Computed values

Calculations on the gas-phase dissociation Ta(NtBu)(NMe2)3⁻ → Ta(NtBu)(NMe2)2 + NMe2⁻ with ωB97M-V//ωB97X-D3(BJ) (remark: not checked against measurements; the ion is at best metastable) yield a dissociation energy at 0 K of 3.20 eV.

With DFT-r2SCAN, we obtain for wurtzite-type Ga0.75Sc0.25N with lanthanum substituted on 12.5% of the cation sites (fully relaxed, single Ga30Sc12La6N48 SQS, single domain) (remark: not checked against measurements) a C11 of 223 GPa, a C12 of 125 GPa, a C13 of 108 GPa, a C33 of 209 GPa and a C44 of 63 GPa.

Calculations on a pair of neutral Br and Ir atoms in vacuum (most stable electronic state found within the spin-unrestricted approach) with scalar-relativistic r2SCAN yield a 2M_S at R = 1.4 Å of 2, a 2M_S at R = 1.5 Å of 2, a 2M_S at R = 1.6 Å of 2, a 2M_S at R = 1.8 Å of 2, a 2M_S at R = 2 Å of 2 and a 2M_S at R = 2.2 Å of 2.

Calculations on ZrO2:Ti (6.25 cat%) in the monoclinic P21/c phase (epitaxial constraint: polar phase (111), biaxial strain +2%, orientation of lowest energy for this phase, 1 SQS, Zr30Ti2O64) with DFT-r2SCAN (remark: not checked against measurements) yield a direction-averaged clamped-strain static permittivity of 23.4, a static ε^S33 in the film frame, long axis at ~55° and twofold axis at ~55° to the film normal, normal within the obtuse monoclinic angle of 24.3, a direction-averaged optical permittivity of 5.12, a smallest principal static relative permittivity, strain-clamped of 18.5, an intermediate principal static κ at fixed strain of 25.3 and a greatest principal value of the static relative permittivity tensor at zero strain change of 26.3.

Calculations on an O atom (bonded to 3 In and 1 Zn; 2.99 Å from the defect) at an O vacancy holding two H (charge 0; as two H on metals; the missing O was bonded to 2 In, 1 Ga and 1 Zn; nearest metals Ga at 2.0 Å, In at 2.4 Å, Zn at 2.4 Å, In at 2.5 Å and In at 3.2 Å) in In-Ga-Zn oxide (amorphous, 4:1:1 metal atomic ratio) with DFT-r2SCAN (remark: not checked against measurements; a learned potential made the glass; with the core hole its sign may differ) yield an O 1s binding energy shift in the initial-state approximation, relative to the O mean in the pristine film of 0.06 eV and an initial-state O 1s core-level binding energy shift relative to the same atom in the defect-free structure of -0.07 eV.

Calculations on the Li_Al defect in zinc-blende aluminium arsenide (F-43m, cubic) (in the q = -2 charge state) with DFT-r2SCAN yield a Li self-force constant (same in all directions) of 4.2 eV/Å².

Calculations on the Zn_Hf defect in zircon-type hafnium(IV) silicate with DD-RSH-CAM yield a (0/2-) charge transition level above the VBM of 2.31 eV and a (0/2-) charge transition level below the CBM of 6.55 eV.

Calculations on Gd/Nb co-substituted Pca2₁ HfO2 (Gd on 3.12% of cation sites, Nb on 3.12% of cation sites) (fully relaxed, one Hf30GdNbO64 SQS, uniform shift-across (SA) switching path through Pbcm, O passing through the cation planes) with HSE06 on r2SCAN+rVV10 geometries (remark: 4f levels left out) yield a theoretical electronic band gap (at the transition state) of 4.8 eV.

Calculations on a Zn atom (neighbours O at 1.87, 1.93, 2.01 and 2.03 Å; nearest metal Zn at 2.97 Å; 4.43 Å from the defect) at an O vacancy (charge +1; the missing O was bonded to 1 In, 1 Ga and 1 Zn; nearest metals Ga at 1.7 Å, In at 2.3 Å, Zn at 2.4 Å, In at 2.9 Å and Zn at 3.2 Å) in amorphous In-Ga-Zn oxide (In:Ga:Zn = 4:2:3) with HSE06 on r2SCAN geometries (remark: not checked against measurements; a learned potential made the glass; it may ionize in a larger cell; the isotropic part lacks core polarization; this form is never the stable one in HSE06) yield an A_iso(⁶⁷Zn) of 11.2 MHz, a ⁶⁷Zn hyperfine principal value (smallest in magnitude) of 10.5 MHz, an intermediate-magnitude principal component of the zinc-67 hyperfine interaction of 10.6 MHz and a ⁶⁷Zn hyperfine principal value (largest in magnitude) of 12.4 MHz.

Calculations on the reaction SiBrCl2* → SiCl2* + Br* on Si-terminated TiSi(210) (axes b < c < a) with RPBE//rev-vdW-DF2 (remark: not checked against measurements) yield a reaction energy relative to isolated adsorbed species, without coadsorbate interactions of -0.02 eV.

With rev-vdW-DF2, we obtain for CHCCCH2CHC* on Ir(111) a net QTAIM charge on the adsorbate of -0.70 e, an adsorbate-induced work function change, one adsorbate per 1.03 nm² of -0.99 eV and a wavenumber of the stiffest harmonic adsorbate mode of 3052 cm⁻¹.

Calculations on SiH2(NHtBu)2 adsorbed on fluorinated α-Al2O3(0001), with 15.3 bridging F per nm² (molecularly adsorbed at 0.73 per nm²) with HSE06-D3//r2SCAN+rVV10 (remark: not checked against measurements) yield an E_slab+ads − E_slab − E_ads,free of -0.68 eV.

With rev-vdW-DF2 with HSE06 band edges, we obtain for the Ge_In defect in zinc-blende indium monoarsenide (atoms exchanged with reservoirs of the pure elements) (remark: not checked against measurements) an E_form (EF at midgap) of 0.23 eV and a favoured charge state with the Fermi energy at the middle of the band gap of 1 e.

Calculations on bcc Mo(110) with one adsorbed H atom per cell (112 Å² surface cell) with DFT-r2SCAN yield an avg. Mo-H bond length, deposit–substrate of 1.99 Å.

Calculations on gaseous Rh(NO) (name: nitrosylrhodium) with PBE0-D3(BJ)//ωB97X-D3(BJ) (remark: not checked against measurements; the double hybrid and the other functionals disagree) yield a vertical IE of 8.07 eV.

With transition-state theory on optB88-vdW//r2SCAN+rVV10, we obtain for MoCl5 adsorbed on a full inhibitor layer of trimethoxy(phenyl)silane (bound by SiPh(OMe)3 → SiC8H11O2* + CH3O*; 1.1 per nm²), less one molecule per cell, on bare TiN(100) (1.78 nm² cell, gas at 10 Pa) (remark: not checked against measurements; with estimated vibrations) a base-10 logarithm of the equilibrium fractional coverage of the intact adsorbate at 400 °C, without reactions of 0.0.